Calculated properties

When an O atom (bonded to 1 In and 3 Zn at 1.89 to 2.11 Å) in a-InGaZnO (In:Ga:Zn = 2:1:3) (sample 4, generated by quenching, no defect introduced) is calculated with HSE06 on r2SCAN geometries (remark: such values missed their lab check; a learned potential made the glass), the quadrupole coupling C_Q of ¹⁷O is 2.37 MHz.
When an O atom (bonded to 1 In and 2 Ga; 2.76 Å from the defect) at an O vacancy (charge +2; the missing O was bonded to 2 In and 1 Ga; nearest metals Ga at 2.0 Å, In at 2.3 Å, In at 2.5 Å, Ga at 2.7 Å and In at 3.0 Å) in amorphous In-Ga oxide (In:Ga = 2:1) is calculated with LAK on r2SCAN geometries (remark: such values missed their lab check; a learned potential made the glass), the quadrupole coupling C_Q of ¹⁷O is -3.81 MHz.
When an O atom (bonded to 2 Ga and 1 Zn; 2.67 Å from the defect) at an O vacancy (charge +2; the missing O was bonded to 3 Ga; nearest metals Ga at 2.5 Å, Ga at 3.3 Å, Zn at 3.3 Å, Zn at 3.4 Å and Ga at 3.5 Å) in amorphous Ga-Zn oxide (Ga:Zn = 2:1) is calculated with HSE06 on r2SCAN geometries (remark: such values missed their lab check; a learned potential made the glass; includes a lasting rearrangement of the glass), the quadrupole coupling C_Q of ¹⁷O is 5.92 MHz.
We ran r2SCAN meta-GGA on an O atom (bonded to 3 Ga; 3.52 Å from the defect) at an O vacancy holding one H (charge -1; as H on metal; the missing O was bonded to 3 Ga; nearest metals Ga at 1.6 Å, Ga at 1.7 Å, Ga at 2.2 Å, Ga at 3.2 Å and Ga at 3.3 Å) in amorphous Ga-Zn oxide (Ga:Zn = 5:1) (remark: such values missed their lab check; a learned potential made the glass; metals trap two of the electrons) and found that its quadrupole coupling C_Q of ¹⁷O is 6.02 MHz and its field-gradient asymmetry η is 0.51.
We ran HSE06 on r2SCAN geometries on an O atom (bonded to 3 Ga; to 1 In and 2 Ga without the defect; 3.47 Å from the defect) at interstitial H (charge +1; as a hydroxyl; nearest metals Ga at 2.3 Å, Ga at 2.7 Å, In at 2.7 Å, Ga at 2.8 Å and Ga at 2.9 Å) in amorphous In-Ga-O with In:Ga = 1:2 (remark: such values missed their lab check; a learned potential made the glass; includes a lasting rearrangement of the glass) and found that its quadrupole coupling C_Q of ¹⁷O is 4.77 MHz.